We ran BEEF-vdW on Cd replacing Al ($\mathrm{Cd_{Al}}$) in Sr$_{2}$CaPt$_{7}$Al$_{2}$ [R$\bar{3}$m, no. 166] (doped with 25% cadmium) and found that its DOS near E$_{F}$ (about ±0.4 eV) is 0.444 states/eV per atom.

When PtNi$_{3}$Zn$_{4}$ [Pmmm, no. 47] is calculated with HSE06, the DOS near E$_{F}$ (about ±0.4 eV) is 0.231 states/eV per atom.

We ran HSE06 on Ag substituting for Cu (site 2 of 5) in SrZrCu10 [Pmmm] (1 in 20) and found that its DOS near E$_{F}$ (about ±0.4 eV) is 0.407 states/eV per atom.

When SrAuSn [P$\bar{6}$m2, no. 187] is calculated with HSEsol+SOC, the DOS near E$_{F}$ (about ±0.4 eV) is 0.279 states/eV per atom.

When Ce4B3C5 [Pmm2] is calculated with MS-B86bl, the DOS near E$_{F}$ (about ±0.4 eV) is 0.726 states/eV per atom.

When Mn2Fe2Co [I4/mmm] is calculated with r²SCAN, the DOS near E$_{F}$ (about ±0.4 eV) is 0.719 states/eV per atom, the spin polarisation of the electronic states near the Fermi level is 38.99 % and the largest atomic spin magnetic moment is 2.947 Bohr magnetons.

When Zr6PtPd [Pm-3] is calculated with r2SCAN+SOC, the DOS near E$_{F}$ (about ±0.4 eV) is 1.057 states/eV per atom.

We ran PBEsol on a neutral Ga vacancy ($\mathrm{V_{Ga}}$) in LaCuGa [P31m, no. 157] (periodic cell with 27 atoms) and found that its DOS near E$_{F}$ (about ±0.4 eV) is 0.647 states/eV per atom.

We ran v2-sregTM on Ni replacing Mn ($\mathrm{Ni_{Mn}}$) in MnRh$_{2}$Ga [Fm$\bar{3}$m, no. 225] (doped with 25% nickel) and found that its DOS near E$_{F}$ (about ±0.4 eV) is 0.583 states/eV per atom, its spin polarisation of the electronic states near the Fermi level is 34.87 %, its net spin magnetic moment per cell is 15.13 Bohr magnetons and its largest atomic spin magnetic moment is 3.580 Bohr magnetons.

When Cu substituting for Si in FeSi [Pm-3m] (1 in 16) is calculated with r2SCAN+rVV10, the DOS near E$_{F}$ (about ±0.4 eV) is 0.229 states/eV per atom.

We ran r2SCAN+rVV10 on Sc replacing Zr ($\mathrm{Sc_{Zr}}$) in ZrMoSi$_{4}$C$_{6}$ [Pmm2, no. 25] (sublattice concentration 1/4) and found that its DOS near E$_{F}$ (about ±0.4 eV) is 0.192 states/eV per atom.

We ran r²SCAN on Zr5C3Sn2 [C2/m] and found that its DOS near E$_{F}$ (about ±0.4 eV) is 0.288 states/eV per atom.

We ran PBEsol on a neutral N interstitial in Mg6Pd5Sn [C2/m] (24-atom cell) and found that its DOS near E$_{F}$ (about ±0.4 eV) is 0.320 states/eV per atom.

We ran LDA on a neutral Se vacancy ($\mathrm{V_{Se}}$) (site 5 of 6) in Pt$_{5}$S$_{3}$Se$_{6}$Te [P3m1, no. 156] (periodic cell with 45 atoms) and found that its DOS near E$_{F}$ (about ±0.4 eV) is 0.304 states/eV per atom.

When InBi [P4/nmm, no. 129] is calculated with AM05, the DOS near E$_{F}$ (about ±0.4 eV) is 0.353 states/eV per atom.

When Nb replacing Al ($\mathrm{Nb_{Al}}$) in Ti$_{3}$AlC [Pm$\bar{3}$m, no. 221] (doped with 14.3% niobium) is calculated with HSE06, the DOS near E$_{F}$ (about ±0.4 eV) is 0.419 states/eV per atom.

We ran rev-vdW-DF2 on V$_{7}$PbAl$_{4}$C$_{4}$ [P$\bar{6}$m2, no. 187] (pair in the middle configuration) and found that its DOS near E$_{F}$ (about ±0.4 eV) is 0.621 states/eV per atom.

We ran r2SCAN-L on Sn replacing Nb ($\mathrm{Sn_{Nb}}$) (4-fold site) in Nb$_{3}$Si$_{2}$ [P4/mbm, no. 127] (sublattice concentration 1/18) and found that its DOS near E$_{F}$ (about ±0.4 eV) is 0.528 states/eV per atom.

When TiMoPt$_{2}$Al$_{4}$ [Pmm2, no. 25] is calculated with AM05, the DOS near E$_{F}$ (about ±0.4 eV) is 0.729 states/eV per atom.

We ran PBEsol on a neutral Ag-on-Y antisite ($\mathrm{Ag_{Y}}$) in Y$_{2}$PtAg [P4/mmm, no. 123] (periodic cell with 32 atoms) and found that its DOS near E$_{F}$ (about ±0.4 eV) is 0.644 states/eV per atom.

We ran HSE06 on Cs$_{2}$La$_{2}$Bi$_{2}$S [I4/mmm, no. 139] and found that its DOS near E$_{F}$ (about ±0.4 eV) is 0.307 states/eV per atom.

When a neutral Ge-on-Mn antisite ($\mathrm{Ge_{Mn}}$) (site 1 of 3) in Mn$_{4}$Fe$_{2}$GeSi [P$\bar{4}$m2, no. 115] (periodic cell with 32 atoms) is calculated with PBEsol (remark: doubtful), the DOS near E$_{F}$ (about ±0.4 eV) is 0.681 states/eV per atom, the spin polarisation of the electronic states near the Fermi level is 52.52 %, the net spin magnetic moment per cell is 13.39 Bohr magnetons and the largest atomic spin magnetic moment is 2.323 Bohr magnetons.

When ordered InP$_{0.5}$Sb$_{0.5}$ [P$\bar{3}$m1, no. 164] is calculated with PBEsol+D3(BJ), the DOS near E$_{F}$ (about ±0.4 eV) is 0.440 states/eV per atom.

We ran HSE06 on Ni$_{6}$CuGe [P$\bar{6}$m2, no. 187] (remark: doubtful: the cells may be in different spin or electronic states, so their differences needn't come from the stated change) and found that its DOS near E$_{F}$ (about ±0.4 eV) is 0.390 states/eV per atom, its spin polarisation of the electronic states near the Fermi level is -33.07 % and its largest atomic spin magnetic moment is 0.687 Bohr magnetons.